formula; space group; system; functional; remark; result
silicon(IV) sulfide; P2₁/c; Cl_{S} defect, 4e (0.25, 0.14, 0.49); r2SCAN+rVV10 with HSE06 band edges; further charges may be stable; "(+/−) defect level above the top of the valence band 2.55 eV; (+/−) defect level below the bottom of the conduction band 1.53 eV"
Heusler Co₂FeGe(100); Fm3̄m; outermost layer half a plane of FeGe, subsurface 2 Co; r2SCAN meta-GGA; -; isotropic surface stress f (tensile positive) 3.0 N/m
Y3Ag2Al7; R-3m; neutral Al vacancy, site 18h at 0.16 0.84 0.25, Al-rich; r2SCAN meta-GGA; ends as Ag on Al's site beside a vacancy of Ag; "unrelaxed formation energy E_f 2.12 eV; net magnetic moment change Δμ 0.0 μB"
orthorhombic perovskite barium hafnium sulfide; -; neutral V_{Hf} defect, at the Hf-rich extreme; r2SCAN meta-GGA; -; formation energy E_f 7.45 eV
SrO2; Pnma; (100) surface, ending in SrO2 over SrO2, from the bulk band edges; HSE06 hybrid DFT; -; VBM depth below vacuum 4.79 eV
Mg6Si2N; Fm-3m; (110) surface, ending in half a plane of Mg over Mg2Si2N; r2SCAN meta-GGA; -; isotropic surface stress f (tensile positive) -0.3 N/m
ilmenite-type zinc metatitanate; R3̄; Al_{Zn} defect; r2SCAN with HSE06 band edges; further charges may be stable; "ZPL position for hole capture by a center of charge 0 4.06 eV; relaxation energy for hole capture in charge state 0 0.78 eV; mean energy of the phonons coupled to hole capture by a centre of charge 0 68 meV; Huang–Rhys factor (lower bound) for hole capture in the 0 charge state 11.5; classical hole capture barrier from the configuration coordinate diagram (initial charge 0) 3.45 eV; emission maximum assuming radiative hole capture by a center of charge 0 3.28 eV"
antiperovskite Sr₃SnO; -; O_{Sn} defect, at the allowed chemical potentials that minimize its formation energy; r2SCAN+rVV10 with HSE06 band edges; further charges may be stable; ΔH_f (E_F = E_VBM + E_g/2) 3.03 eV
polar orthorhombic hafnium dioxide; -; K hopping between interstitial positions, +1 charge state; RPA+ on r2SCAN's orbitals; this method missed its lab check; [1 0 0] migration barrier 1.66 eV
MgAl2SiN4; I-42m; Be on Al's site; r2SCAN with HSE06 band edges; further charges may be stable; "number of unpaired electrons in the 0 charge state 1; number of unpaired electrons in the -1 charge state 0.00"
PbTi₂O₅(001); Pmmn; outermost layer Pb, subsurface 2 O and 2 Ti, from the bulk band edges; r2SCAN meta-GGA; -; electron affinity χ 2.09 eV
potassium triniobate(100); Cmcm; outermost layer KNb₃O₈, subsurface KNb₃O₈, from the bulk band edges; r2SCAN meta-GGA; -; VBM depth below vacuum 6.84 eV
Al4GeO8; C2/m; F on O's site, site 4i at 0.17 0 0.22, in the growth that favours it most; r2SCAN with HSE06 band edges; -; "formation energy (charge +1, Fermi level at VBM) -2.29 eV; formation energy (charge 0, Fermi level at VBM) 2.84 eV; formation energy (charge -1, Fermi level at VBM) 7.69 eV"
C₁₀H₁₈Cu₂N₄O₁₀(010); P1̄; outermost layer half a plane of H, subsurface half a plane of H and O; r2SCAN+rVV10; -; "work of cleavage 30.0 meV/Å^2; E_CBM − E_SS (lowest unoccupied surface state) 0.10 eV; isotropic surface stress f (tensile positive) 0.2 N/m"
gadolinium monosilicide(210); Pnma; outermost layer Si, subsurface Gd; r2SCAN meta-GGA; -; surface energy per unit area 1.14 J/m^2
C₁₄H₂₈CoN₂O₁₂(011); P1̄; outermost layer HO₂, subsurface H, from the bulk band edges; HSE06 hybrid DFT; -; electron affinity χ 3.48 eV
kesterite-type copper zinc tin sulphide; -; Sb_{Sn} defect, at the allowed chemical potentials that minimize its formation energy; r2SCAN with HSE06 band edges; -; "formation energy (charge +1, Fermi level at VBM) 0.31 eV; formation energy (charge 0, Fermi level at VBM) 0.98 eV; formation energy (charge -1, Fermi level at VBM) 2.14 eV"
SrCa(CO3)2; Pmc21; O vacancy, site 2b at 0.5 0.15 0.88; HSE06 hybrid DFT; -; "(2+/+) defect level above the top of the valence band 2.18 eV; (2+/+) defect level below the bottom of the conduction band 4.60 eV; (+/0) defect level above the top of the valence band 2.73 eV; (+/0) defect level below the bottom of the conduction band 4.06 eV; (0/−) defect level above the top of the valence band 5.94 eV; (0/−) defect level below the bottom of the conduction band 0.84 eV"
Zr₅Sn₃Se(0001); P6₃/mcm; outermost layer half a plane of Zr₂Se, subsurface Zr₃Sn₃; r2SCAN meta-GGA; -; work function 3.49 eV
antiperovskite Sc₃InC(110); -; outermost layer half a plane of Sc, subsurface ScInC; r2SCAN meta-GGA; -; isotropic surface stress f (tensile positive) 0.7 N/m
Ba3Zn2As4; C2/m; neutral As vacancy, site 4i at 0.49 0 0.32, As-rich; r2SCAN+rVV10; -; formation energy E_f 1.67 eV
Ge₅As₂Te₈; P3̄m1; -; r2SCAN+rVV10; -; "monolayer electron affinity 4.28 eV; monolayer thickness excluding van der Waals radii 24.07 Å; relaxation strain of the exfoliated layer -0.2 %; interlayer spacing in the crystal 27.02 Å; shortest interatomic distance between layers 3.83 Å"
GdMo2Al4; I4/mmm; -; r2SCAN meta-GGA; -; "μ_0M_s 0.68 T; spin polarisation P(E_F) 20 %"
TaMoN; P4/nmm; (100) surface, ending in half a plane of TaMoN over TaMoN; r2SCAN meta-GGA; -; "outward relaxation of surface Ta atoms relative to the slab center -0.38 Å; outward relaxation of surface Mo atoms relative to the slab center -0.11 Å; outward relaxation of surface N atoms relative to the slab center -0.12 Å"
Cu₂InAlTe₄; I4̄; Si_{Al} defect, at the allowed chemical potentials that minimize its formation energy; r2SCAN+rVV10 with HSE06 band edges; -; ΔH_f (E_F = E_VBM + E_g/2) 0.85 eV
C₁₂H₁₀O₁₂Pb₃; C2/c; -; r2SCAN+rVV10; -; "monolayer electron affinity 1.73 eV; monolayer thickness excluding van der Waals radii 8.08 Å; interlayer spacing in the crystal 9.68 Å; shortest interatomic distance between layers 2.46 Å"
half-Heusler ErPtSb(311); -; outermost layer Pt, subsurface Sb; r2SCAN meta-GGA; -; work function 4.54 eV
Ca₃Fe₄V₆O₂₄(001); P1̄; outermost layer FeO₂, subsurface V, from the bulk band edges; r2SCAN+U; -; electron affinity χ 4.88 eV
BaZnP2O7; P-1; N on O's site, site 2i at 0.27 0.63 0.09; r2SCAN with HSE06 band edges; -; "(+/0) defect level above the top of the valence band 0.48 eV; (+/0) defect level below the bottom of the conduction band 6.03 eV; (0/−) defect level above the top of the valence band 2.37 eV; (0/−) defect level below the bottom of the conduction band 4.14 eV"
cubic gallium monophosphide(100); -; outermost layer half a plane of Ga, subsurface P; r2SCAN meta-GGA; -; calculated band gap at the surface 1.24 eV
FeB4; Pnnm; (101) surface, ending in B over B and Fe; r2SCAN meta-GGA; -; surface energy per unit area 1.81 J/m^2
Ba₂NiO₄(001); I4/mmm; outermost layer BaO, subsurface NiO₂; r2SCAN meta-GGA; -; work function 3.09 eV